Within HSE06, F on O's site next to a vacancy of Al in alpha-Al2O3 (R-3c) (remark: the host may rearrange around F_O–v_Al(+1)) is found to have a transition level above valence band (+1/0) of 1.08 eV and a transition level below conduction band (+1/0) of 7.02 eV.

The point defect V_Se in Cd₄TeSe₃ (P-43m, No. 215) was studied in HSE06 (remark: further charges may be stable), where its transition level above valence band (+2/0) equals 1.12 eV and its transition level below conduction band (+2/0) equals 0.30 eV.

Within r²SCAN with HSE06 band edges, the point defect Li_Zn in ZnPdF₆ (R-3, No. 148) (remark: further charges may be stable) is found to have a transition level above valence band (0/-1) of 1.12 eV and a transition level below conduction band (0/-1) of 2.75 eV.

P vacancy in Ba2MgGa2P4 (C2/m) (site 4i at 0.48 0 0.23) was studied in HSE06, where its transition level above valence band (+3/+1) equals 0.32 eV and its transition level below conduction band (+3/+1) equals 0.59 eV.

Within HSE06, S on F's site in SrAlF5 (P21/c) (site 4e at 0.22 0.61 0.85) (remark: further charges may be stable) is found to have a transition level above valence band (+3/+2) of 2.17 eV, a transition level below conduction band (+3/+2) of 7.65 eV, a transition level above valence band (+2/+1) of 2.83 eV, a transition level below conduction band (+2/+1) of 6.99 eV, a transition level above valence band (+1/0) of 4.03 eV and a transition level below conduction band (+1/0) of 5.79 eV.

Nb on Hf's site in BaHfSi3O9 (P-6c2) was studied in HSE06 (remark: further charges may be stable), where its transition level above valence band (+1/0) equals 3.89 eV, its transition level below conduction band (+1/0) equals 2.59 eV, its transition level above valence band (0/-1) equals 5.25 eV and its transition level below conduction band (0/-1) equals 1.22 eV.

The point defect In_Zn in Zn₃In₂Se₆ (R3, No. 146) was studied in HSE06, where its transition level above valence band (+1/0) equals 1.86 eV and its transition level below conduction band (+1/0) equals 0.02 eV.

The point defect N_O in Sr₂In₂O₅ (C2/m, No. 12) (4i Wyckoff site with reduced coordinates (0.35, 0, 0.08)) was studied in HSE06, where its transition level above valence band (+1/0) equals 0.42 eV, its transition level below conduction band (+1/0) equals 2.61 eV, its transition level above valence band (0/-1) equals 1.61 eV and its transition level below conduction band (0/-1) equals 1.42 eV.

Within r²SCAN+rVV10 with HSE06 band edges, F on O's site in alpha-SnO (P4/nmm) (remark: further charges may be stable) is found to have a transition level above valence band (+1/0) of 0.26 eV and a transition level below conduction band (+1/0) of 0.01 eV.

Within r²SCAN with HSE06 band edges, the point defect Gaᵢ in Ca₃Ga₂N₄ (C2/c, No. 15) is found to have a transition level above valence band (-2/-3) of 2.49 eV and a transition level below conduction band (-2/-3) of 0.69 eV.

Within r²SCAN+rVV10 with HSE06 band edges, S on Sb's site in Sb2S3 (C2/m) (site 4i at 0.13 0 0.49) is found to have a transition level above valence band (+1/-1) of 0.61 eV and a transition level below conduction band (+1/-1) of 1.00 eV.

Within DD-RSH-CAM, the point defect Zn_In in In(SeO₃)(OH) (P-1, No. 2) (2i Wyckoff site with reduced coordinates (0.31, 0.69, 0.49)) (remark: further charges may be stable) is found to have a transition level above valence band (+2/+1) of 1.44 eV, a transition level below conduction band (+2/+1) of 5.45 eV, a transition level above valence band (+1/-1) of 2.12 eV and a transition level below conduction band (+1/-1) of 4.76 eV.

The point defect C_Si in α-quartz silicon dioxide was studied in HSE06, where its transition level above valence band (+1/0) equals 0.80 eV and its transition level below conduction band (+1/0) equals 6.98 eV.

The point defect Cd_Ge in beta-NaFeO2-type cadmium germanium nitride was studied in r²SCAN with HSE06 band edges (remark: further charges may be stable), where its transition level above valence band (-1/-2) equals 1.80 eV and its transition level below conduction band (-1/-2) equals 0.47 eV.

Within HSE06, the point defect V_Ga in ZnGa₂O₄ (zinc gallate) (Imma, No. 74) (at (0, 0.25, 0.63) on a 4e lattice site) (remark: further charges may be stable) is found to have a transition level above valence band (+3/+1) of 0.80 eV, a transition level below conduction band (+3/+1) of 2.56 eV, a transition level above valence band (+1/0) of 1.23 eV, a transition level below conduction band (+1/0) of 2.13 eV, a transition level above valence band (0/-2) of 1.45 eV and a transition level below conduction band (0/-2) of 1.91 eV.

Within PBE0, a nearest-neighbor W_In–Sn_In pair in InGaZnO₄ (IGZO) (P2/m, No. 10) (ordered mixed crystal) is found to have a transition level above valence band (+3/+2) of 2.65 eV.